HSE06 (relaxed in HSE06) predicts that self-trapped holes (a peroxide at charge +2) in amorphous In-Zn oxide (In:Zn = 5:1) (mean over sites at the top of the valence band) (remark: a learned potential made the glass; not checked against measurements, and a related check on crystals missed) has a (+2/0) CTL below the CBM of 0.95 eV, a (+2/+1) CTL below the CBM of 0.51 eV, a (+1/0) CTL below the CBM of 1.40 eV, a (+2/0) CTL above the VBM of 1.03 eV, a (+2/+1) CTL above the VBM of 1.48 eV and a (+1/0) CTL above the VBM of 0.58 eV.